First-principles data

Formula & Symmetry & System & Method & Result \\
\hline
NbIr & P4/mmm & Sb substituting for Nb, 1 in 16 & DFT (r2SCAN) & density of states within about 0.4 eV of the Fermi level 0.734 states/eV per atom \\
CoCuIn2 & P6/mmm & lead on the indium site (next to 6 Cu), substitution level 1/18 & r2SCAN+rVV10 & density of states within about 0.4 eV of the Fermi level 0.377 states/eV per atom; spin polarisation near the Fermi level -23.34 %; net spin moment of the cell 13.16 μB; largest spin moment on one atom 1.642 μB \\
TiMoSn & I4/mmm & neutral vacant tin site, 30-atom supercell & DFT (r2SCAN) & density of states within about 0.4 eV of the Fermi level 0.759 states/eV per atom \\
Zr4S2Se5Te & P3m1 & bromine on the tellurium site, substitution level 1/4 & vdW-DF3-opt1 & density of states within about 0.4 eV of the Fermi level 0.258 states/eV per atom \\
La2Zn3GaGe4 & P-4m2 & - & HSE03 & density of states within about 0.4 eV of the Fermi level 0.288 states/eV per atom \\
FeCo2AlC & P2/m & - & DFT-LDA & density of states within about 0.4 eV of the Fermi level 1.007 states/eV per atom; spin polarisation near the Fermi level -13.08 %; largest spin moment on one atom 0.268 μB \\
TiTa2VSi8 & C2 & neutral Ti-on-Si antisite (next to 2 Si, 4 Ta and 2 V), 36-atom cell & DFT (PBEsol) & density of states within about 0.4 eV of the Fermi level 0.471 states/eV per atom \\
InGa4P2Sb3 & Cm & tin on the antimony site (next to 2 Ga and 2 In), substitution level 1/9 & DFT-LDA & density of states within about 0.4 eV of the Fermi level 0.077 states/eV per atom \\
Sc10Ge4N3 & I4/mmm & - & DFT (PBEsol) & density of states within about 0.4 eV of the Fermi level 0.587 states/eV per atom \\
TiMo2W3PtAl & P1 & - & r2SCAN+SOC & density of states within about 0.4 eV of the Fermi level 0.831 states/eV per atom; energy of mixing from TiMo5PtAl and TiW5PtAl in the Pmm2 structure 4.885 meV/atom \\
Ti4Ge2AlPb & P2/m & - & DFT (r2SCAN) & density of states within about 0.4 eV of the Fermi level 0.537 states/eV per atom \\
CaY2In9 & P4/mmm & tin on the indium site (site 1 of 4), substitution level 1/18 & r2SCAN+SOC & density of states within about 0.4 eV of the Fermi level 0.442 states/eV per atom \\
IrIn5 & I4/mcm & - & TM & density of states within about 0.4 eV of the Fermi level 0.378 states/eV per atom \\
Mg2YPd4Zn & R-3m & neutral vacant zinc site, 32-atom supercell & DFT (PBEsol) & density of states within about 0.4 eV of the Fermi level 0.428 states/eV per atom \\
YCu4Ga & Cmmm & - & DFT (r2SCAN) & density of states within about 0.4 eV of the Fermi level 0.456 states/eV per atom \\
Zn2Sn2PBi2Sb & P1 & - & DFT-LDA & density of states within about 0.4 eV of the Fermi level 0.100 states/eV per atom \\